DFT results

Compound, Space group, Theory, Remark, Result
MgSc2O4, Fd-3m, r²SCAN with spin–orbit coupling, -, spin-orbit split-off energy 0.035 eV; energy separation of the spin-split valence bands 0.00 meV; linear-in-k valence-band spin-splitting parameter 0.00 eV Å; conduction-band spin splitting 0.00 meV; coefficient α of the linear-in-k spin splitting in the conduction band 0.00 eV Å
Cr7Ta6, No. 166, r2SCAN, "metallic, and in good metals electrons carry most of the heat", Pugh's ratio B/G 3.12; longitudinal sound velocity 5.22 km/s; transverse wave speed cT 2.47 km/s; vm 2.78 km/s; ΘD 340 K; minimum lattice thermal conductivity 0.95 W m⁻¹ K⁻¹
Mn2TaSe6, C2/m, r²SCAN+rVV10, -, "free-carrier plasma frequency 1.96 eV; rms Fermi velocity ⟨v_F²⟩^(1/2) 3.22 ×10⁵ m/s; figure of merit ρ0λ 46.9 ×10⁻¹⁶ Ω m²; ħω_p,min 1.06 eV; maximum plasma energy ħω_p 2.98 eV; resistivity × MFP along the best axis 23.8 ×10⁻¹⁶ Ω m²"
Ga2Ni3Y, No. 189, r2SCAN, -, average Bader volume per Y atom 14.7 Å^3; average Bader volume per Ni atom 14.4 Å^3; average Bader volume per Ga atom 15.3 Å^3
NbWFe4, F-43m, r2SCAN, -, "abs. cross section per particle volume (small sphere in water, 400–700 nm) 10 μm²/μm³; abs. cross section per particle volume (small sphere in water, 700–1350 nm) 3.9 μm²/μm³"
Mn4CoO8, No. 166, HSE06, -, calculated band gap 2.16 eV
Zr2AlSi3, Amm2, r2SCAN, -, wavelength of the reflectance dip 630 nm; reflectivity at the bottom of the spectral dip 48 %
Ir7Si, Fm-3m, r2SCAN, -, silicon electric field gradient (Vzz) 0.00 ×10²¹ V/m²